We ran PBEsol (partly with r²SCAN force constants) + T-matrix and Boltzmann transport on a cadmium dopant on a gallium site in monoclinic gallium sesquioxide (octahedral Ga site, -1 charge state, free-carrier scattering neglected, defect concentration 1×10²⁰ cm⁻³, directionally averaged) (remark: the same calculation in r2SCAN missed its lab check on dopants that give free carriers; the defect's scattering is probably a little low) and found that its lattice thermal conductivity at 300 K (free paths limited by boundaries to 20 nm) is 5.10 W/(m K), its lattice thermal conductivity at 300 K (free paths limited by boundaries to 100 nm) is 7.81 W/(m K) and its lattice thermal conductivity at 300 K (free paths limited by boundaries to 1000 nm) is 11.5 W/(m K).
When a palladium dopant on a magnesium site in magnesium monoxide (MgO) (charge +2, defect conc. 1E20 cm-3, w/o free-carrier scattering) is calculated with r²SCAN + T-matrix and Boltzmann transport (remark: this method missed its lab check on dopants that give free carriers; the defect's scattering is probably a little low), the lattice thermal conductivity at 300 K (with only the defect's force-constant change) is 47.8 W/(m K).
When aluminum in an interstitial position in 4H-carborundum (#186) (4H polytype, +1 charge state, defect concentration 1×10²⁰ cm⁻³, free-carrier scattering neglected, directionally averaged) is calculated with r²SCAN + T-matrix and Boltzmann transport (remark: this method missed its lab check on dopants that give free carriers; the defect's scattering is probably a little low), the lattice thermal conductivity at 300 K (free paths limited by boundaries to 20 nm) is 22.4 W/(m K), the lattice thermal conductivity at 300 K (free paths limited by boundaries to 100 nm) is 46.1 W/(m K) and the lattice thermal conductivity at 300 K (free paths limited by boundaries to 1000 nm) is 91.6 W/(m K).
We ran HSE06 (partly with r²SCAN force constants) + T-matrix and Boltzmann transport on interstitial Ni in rutile SnO2 (P42/mnm) (charge +2, 2 unpaired electrons, no free-carrier scattering, 1e20 defects/cm³, averaged over directions) (remark: the same calculation in r2SCAN missed its lab check on dopants that give free carriers; the defect's scattering is probably a little low; leaves out scattering by the defect's spin or reorientation) and found that its lattice thermal conductivity at 300 K (with only the defect's force-constant change, as if it had no mass) is 34.3 W/(m K).
We ran r²SCAN + T-matrix and Boltzmann transport on arsenic in an interstitial position in IGZO (ZnInGaO₄) (#160) (ordered host, 1×10²⁰ defects per cm³ in charge state +3, excluding free-carrier scattering) (remark: this method missed its lab check on dopants that give free carriers; the defect's scattering is probably a little low; the real, disordered material conducts heat much less well; rough, as an atom is too loosely held to be harmonic) and found that its lattice thermal conductivity at 300 K (perpendicular to c) is 13.7 W/(m K) and its lattice thermal conductivity at 300 K (along c) is 8.56 W/(m K).
When Gd on In's site in bixbyite In2O3 (Ia-3) (C2-symmetric In site, neutral, 1e20 defects/cm³) is calculated with PBEsol (partly with r²SCAN force constants) + T-matrix and Boltzmann transport (remark: the same calculation in r2SCAN missed its lab check), the lattice thermal conductivity at 300 K (with only the defect's mass change) is 12.5 W/(m K) and the lattice thermal conductivity at 300 K (with only the defect's force-constant change) is 12.5 W/(m K).
When a bromine dopant on an oxygen site in zinc monoxide (ZnO) (q = +1, w/o free-carrier scattering, directional avg.) is calculated with r²SCAN + T-matrix and Boltzmann transport (remark: this method missed its lab check on dopants that give free carriers; the defect's scattering is probably a little low), the lattice thermal conductivity at 300 K (1e17 defects/cm³) is 48.0 W/(m K), the lattice thermal conductivity at 300 K (1e18 defects/cm³) is 47.6 W/(m K), the lattice thermal conductivity at 300 K (1e19 defects/cm³) is 43.8 W/(m K), the lattice thermal conductivity at 300 K (1e20 defects/cm³) is 30.1 W/(m K) and the lattice thermal conductivity at 300 K (1e21 defects/cm³) is 13.2 W/(m K).
We ran r²SCAN + T-matrix and Boltzmann transport on a gold dopant on an indium site in indium monoarsenide (InAs) (neutral charge state, spin magnetic moment 2 μ_B) (remark: this method missed its lab check; leaves out scattering by the defect's spin or reorientation; the host's gap nearly or wholly closes in this functional; sensitive to a small gap between the defect's levels) and found that its lattice thermal conductivity at 300 K (1e17 defects/cm³) is 24.0 W/(m K), its lattice thermal conductivity at 300 K (1e18 defects/cm³) is 22.6 W/(m K), its lattice thermal conductivity at 300 K (1e19 defects/cm³) is 17.1 W/(m K), its lattice thermal conductivity at 300 K (1e20 defects/cm³) is 9.13 W/(m K) and its lattice thermal conductivity at 300 K (1e21 defects/cm³) is 3.61 W/(m K).